Calculated properties

| Crystal | Symmetry | System | Functional | Remark | Result |
|---|---|---|---|---|---|
| α-aluminium oxide | #167 | Ge–O defect pair (Ge_Al–Oᵢ), most stable geometry for each charge state | HSE06 | the pair may not be bound; not checked against measurements | relaxation volume (charge +1, Fermi level at the valence band top) 9.5 Å³; relaxation volume (charge +1, Fermi level at the conduction band bottom) 17.7 Å³; slope of the formation energy with tensile biaxial strain in the (001) plane (charge +1, Fermi level at the valence band top) -181 meV/%; slope of the formation energy with tensile strain under uniaxial stress along [100] (charge +1, Fermi level at the valence band top, minimum over orientations) -83 meV/%; slope of the formation energy with tensile strain under uniaxial stress along [100] (charge +1, Fermi level at the valence band top, maximum over orientations) -26 meV/% |
| β-gallia | - | Be–Zn defect pair (Be_Ga–Zn_Ga), most stable geometry for each charge state | r2SCAN | not checked against measurements | relaxation volume (charge -1, Fermi level at the valence band top) -3.7 Å³; relaxation volume (charge -1, Fermi level at the conduction band bottom) -10.9 Å³ |
| copper | #225 | H–vacancy defect pair (Hᵢ–V_Cu) | r2SCAN | - | relaxation volume (216-site supercell) -1.6 Å³; distance from the defect atom to the nearest Cu atom 1.80 Å; distance from the H defect atom to the center of the vacant site 1.70 Å; Bader charge of the H defect atom -0.26 e |
| wurtzite zinc(II) oxide | #186 | Cu–Sn defect pair (Cu_Zn–Sn_Zn), most stable geometry for each charge state | DD-r²SCAN | not checked against measurements | relaxation volume (charge +1, Fermi level at the valence band top) 10.9 Å³; relaxation volume (charge +1, Fermi level at the conduction band bottom) 13.4 Å³; slope of the formation energy with tensile biaxial strain in the (001) plane (charge +1, Fermi level at the valence band top) -227 meV/%; slope of the formation energy with tensile strain under uniaxial stress along [100] (charge +1, Fermi level at the valence band top, minimum over orientations) -77 meV/%; slope of the formation energy with tensile strain under uniaxial stress along [100] (charge +1, Fermi level at the valence band top, maximum over orientations) -55 meV/% |
| wurtzite gallium(III) nitride | - | Zn–F defect pair (Zn_Ga–Fᵢ), most stable geometry for each charge state | r2SCAN | the pair may not be bound; not checked against measurements | relaxation volume (charge -2, Fermi level at the valence band top) 10.6 Å³; relaxation volume (charge -2, Fermi level at the conduction band bottom) -0.8 Å³; slope of the formation energy with tensile biaxial strain in the (001) plane (charge -2, Fermi level at the valence band top) -151 meV/%; slope of the formation energy with tensile strain under uniaxial stress along [100] (charge -2, Fermi level at the valence band top, minimum over orientations) -59 meV/%; slope of the formation energy with tensile strain under uniaxial stress along [100] (charge -2, Fermi level at the valence band top, maximum over orientations) -47 meV/% |
| α-quartz silicon dioxide | - | As–Ga defect pair (As_Si–Ga_Si), most stable geometry for each charge state | DD-r²SCAN | not checked against measurements | relaxation volume (charge 0) 5.2 Å³; slope of the formation energy with tensile biaxial strain in the (001) plane (charge 0) -17 meV/%; slope of the formation energy with tensile strain under uniaxial stress along [100] (charge 0, minimum over orientations) -22 meV/%; slope of the formation energy with tensile strain under uniaxial stress along [100] (charge 0, maximum over orientations) 15 meV/% |
| zinc-blende GaAs | F-43m | Te on As's site next to a vacancy of Ga, in its lowest form at each charge | r2SCAN | the spin is unsure | relaxation volume (charge 0) -3.3 Å³; slope of the formation energy with tensile biaxial strain in the (001) plane (charge 0, minimum over orientations) 17 meV/%; slope of the formation energy with tensile biaxial strain in the (001) plane (charge 0, maximum over orientations) 17 meV/%; slope of the formation energy with tensile strain under uniaxial stress along [110] (charge 0, minimum over orientations) -8 meV/%; slope of the formation energy with tensile strain under uniaxial stress along [110] (charge 0, maximum over orientations) 25 meV/% |
| monoclinic zirconium oxide | #14 | Ge interstitial, at the energy minimum of the migration path | r2SCAN | a rival form or path lies close; not checked against measurements | relaxation volume (charge 0) 14.5 Å³ |
| cobalt disilicide | #225 | Ta–vacancy defect pair (Taᵢ–V_Co), in a hole beside the vacant site | r2SCAN | probably only metastable against splitting into two defects | relaxation volume (192-site supercell) 15.3 Å³; distance from the defect atom to the nearest Si atom 2.49 Å; distance from the Ta defect atom to the center of the vacant site 2.65 Å; Bader charge of the Ta defect atom 0.97 e |
| MgO | Fm-3m | N on O's site next to Ti on Mg's site, in its lowest form at each charge | r2SCAN | not checked against measurements | relaxation volume (charge 0) 4.1 Å³ |
| Ni₂Al₃ | #164 | I interstitial, other low-energy position, I in place of a host Al pushed off-site, I neighbors Ni ×5 and Al ×6, I offset 0.28 Å from the nearest regular Al lattice site | r2SCAN | rough, from a coarse k-mesh | relaxation volume 19.5 Å³ |
| monoclinic HfO2 | P21/c | Ba on Hf's site next to Ba on Hf's site, in its lowest form at each charge | DD-r²SCAN | not checked against measurements | relaxation volume (charge -4, Fermi level at the valence band top) 23.3 Å³; relaxation volume (charge -4, Fermi level at the conduction band bottom) 18.3 Å³; slope of the formation energy with tensile biaxial strain in the (001) plane (charge -4, Fermi level at the valence band top) -836 meV/%; slope of the formation energy with tensile strain under uniaxial stress along [100] (charge -4, Fermi level at the valence band top) -250 meV/% |